At the r2SCAN+rVV10 level, the P-on-S substitutional defect in suspended monolayer 2H-WS2 subjected to 2% equibiaxial tension shows a favored charge state with the Fermi energy at the gap centre of -1 e.
At the PBEsol on HSE06 geometries level, La on Hf's site in HfO2 (space group Pca21) (charge 0, spin 1/2, about C1 symmetry, nucleus: O with 3 Hf at 2.11 to 2.24 Å and 1 La at 2.43 Å, 4.66 Å from the atom with the most spin) (remark: a lower, rearranged state exists; the electron may be partly the host's own) shows an a_iso(¹⁷O) of -2.77 MHz, an anisotropic ¹⁷O hyperfine coupling constant b (A∥ = a + 2b) of -5.53 MHz, an eQV_zz/h at the ¹⁷O nucleus of -1.33 MHz and a ∫(ρ↑ − ρ↓) dV over the atom's Voronoi cell of 0.035 electrons.
According to harmonic transition-state theory on r2SCAN+rVV10//rev-vdW-DF2, the surface dissociation step SiH2F2* + * → SiH2F* + F* on Si/Ti-terminated Ti5Si3(0001) (remark: the same calculation in rev-vdW-DF2 missed its lab check on barriers; run without spin, with rev-vdW-DF2's change with spin added; the program warned about an electronic state; the barrier may be too low, as DFT didn't follow the whole path) has a log10 of the rate constant of the forward reaction in s⁻¹ at 200 °C of 9.6, a log10 of the rate constant of the forward reaction in s⁻¹ at 300 °C of 10.2, a log10 of the rate constant of the forward reaction in s⁻¹ at 400 °C of 10.7, a base-10 logarithm of the per-site reverse rate constant in s⁻¹ at 300 °C and unit coverages of 1.0 and a base-10 logarithm of the reactive sticking coefficient at 300 °C of 0.0.
At the r2SCAN-D4//ωB97X-D3(BJ) level, the gas-phase dissociative ionization e⁻ + Ge(MeCp)2 → Ge(MeCp)⁺ + MeCp + 2 e⁻ (remark: not checked against measurements) shows a thermochemical onset at 0 K of 7.52 eV.